Q: What does r2SCAN+rVV10 give for a sheet of WMoS2Te2 (Cm) (2 layers)?
A: The VBM depth below vacuum is 5.1 eV.

Task: estimate the r2SCAN result for C1 Ge1 Si2 (100) (#31) (8.4 Å thin film).
Answer: VBM depth below vacuum 5.1 eV

Task: estimate the PBE result for Ge1 Si2 (001) (#15) (film thickness: 16.2 Å, termination: H).
Answer: VBM depth below vacuum 4.4 eV

Task: estimate the HSE06@PBE result for Cd1 Pb1 S1 Te1 (112̄0) (#160) (6.4 Å thin film).
Answer: VBM depth below vacuum 5.5 eV

Task: estimate the PBEsol result for antifluorite lithium selenide (111) (#225) (10.3 Å thin film).
Answer: VBM depth below vacuum 4.6 eV

Q: What does r2SCAN give for the (0001) surface of ilmenite-type MgGeO3 (R-3) (4.6 Å film)?
A: The VBM depth below vacuum is 5.3 eV.

Task: estimate the r2SCAN+D3(BJ) result for a two-dimensional crystal of Ga1 In1 Se2 (#156) (thickness of 3 layers) (remark: doubtful).
Answer: VBM depth below vacuum 5.3 eV

Q: What does PBEsol give for O4 Si1 Sn1 (010) (#65) (13.0 Å thin film)?
A: The VBM depth below vacuum is 7.3 eV.

Task: estimate the LDA result for N2 Ta1 W1 (112̄0) (#156) (6.1 Å thin film).
Answer: VBM depth below vacuum 4.0 eV

Q: What does PBE give for the (11-20) surface of ZnHfO3 (R3c) (7.9 Å film)?
A: The VBM depth below vacuum is 6.1 eV.

Q: What does PBE give for a two-dimensional crystal of Ge1 Se6 Sn2?
A: The VBM depth below vacuum is 5.8 eV.

Task: estimate the PBE result for ilmenite cadmium metastannate (0001) (14.8 Å thin film).
Answer: VBM depth below vacuum 6.2 eV

Task: estimate the revPBE result for Cd1 Hg1 S1 Te1 (112̄0) (#160) (6.6 Å thin film).
Answer: VBM depth below vacuum 5.2 eV

Q: What does PBE give for the (010) surface of Ta2O5 (Cmmm) (6.5 Å film)?
A: The VBM depth below vacuum is 5.3 eV.

Task: estimate the PBEsol+D3 result for a two-dimensional crystal of Cl1 N1 Zn2 (#156) (1-layer-thick film) (remark: doubtful).
Answer: VBM depth below vacuum 4.1 eV

Q: What does r2SCAN give for a sheet of InGaSeTe (R3m) (3 layers) (remark: doubtful)?
A: The VBM depth below vacuum is 5.8 eV.

Task: estimate the PBEsol result for Cd1 Mg1 O2 (101̄0) (#166) (5.4 Å thin film).
Answer: VBM depth below vacuum 4.1 eV

Task: estimate the PBE result for a (101̄0)-oriented film of zinc telluride (ZnTe) (≈11 Å thick, Te → O substitution at the outermost Te sites).
Answer: VBM depth below vacuum 5.1 eV

Task: estimate the r2SCAN result for Cd1 Pb1 S1 Se1 (112̄0) (#156) (8.1 Å thin film).
Answer: VBM depth below vacuum 5.6 eV

Q: What does r2SCAN give for Al1 As3 In2 (100) (#119) (6.3 Å thin film)?
A: The VBM depth below vacuum is 5.2 eV.

Task: estimate the HSE06@PBE result for tetragonal zirconium oxide (100) (7.2 Å thin film).
Answer: VBM depth below vacuum 7.2 eV

Q: What does PBE give for rock salt magnesium sulphide (001) (7.8 Å thin film)?
A: The VBM depth below vacuum is 5.6 eV.

Q: What does r2SCAN+D4 give for hexagonal lanthanum(III) chloride (0001) (#176) (4.3 Å thin film)?
A: The VBM depth below vacuum is 8.7 eV.

Q: What does TPSS give for the (110) surface of Li2ClBr (P4/mmm) (5.3 Å film)?
A: The VBM depth below vacuum is 7.1 eV.

Task: estimate the PBEsol result for the (11-20) surface of CuPt-ordered InGaAs2 (R3m) (6.3 Å film).
Answer: VBM depth below vacuum 5.0 eV

Q: What does r2SCAN+rVV10 give for Al1 Ga1 Li2 O4 (010) (#12) (4.3 Å thin film)?
A: The VBM depth below vacuum is 5.6 eV.

Task: estimate the vdW-DF-C09 result for a sheet of Sn3GeS4Se4 (P3m1) (1 layer) (remark: doubtful).
Answer: VBM depth below vacuum 6.3 eV

Task: estimate the PBE result for As2 Hf3 S3 (101̄0) (#189) (6.2 Å thin film).
Answer: VBM depth below vacuum 3.6 eV

Q: What does PBE give for Ge1 Sc2 Te4 (100) (#119) (8.9 Å thin film)?
A: The VBM depth below vacuum is 4.8 eV.

Task: estimate the LDA result for the (11-20) surface of CdZrCSe (P3m1) (8.0 Å film).
Answer: VBM depth below vacuum 4.7 eV

Task: estimate the r2SCAN result for the (110) surface of Sb2AsS2 (C2/m) (3.7 Å film).
Answer: VBM depth below vacuum 5.0 eV

Q: What does PBE+D3(BJ) give for a sheet of β-InSe (P63/mmc) (1 layer)?
A: The VBM depth below vacuum is 6.0 eV.